We ran r²SCAN+rVV10 on triclinic Zr₅Sc₂S₁₃ in P1̄ and found that its rigidity modulus is 26 GPa and its tensile modulus is 63 GPa.
We ran r²SCAN+rVV10 on a (101) slab of monoclinic Bi₈Rh₅ in C2/m and found that its surface energy is 0.75 J m-2.
We ran HSE06+D3 on orthorhombic Ba₂AsF in Pnma and found that its mean atomic volume is 33.6 Å³/atom.
We ran RPBE on the (310) surface of Fe2Pd5Pt2 in C2/m and found that its energy of oxygen adsorption with the revised Perdew–Burke–Ernzerhof (RPBE) functional is 0.58 eV.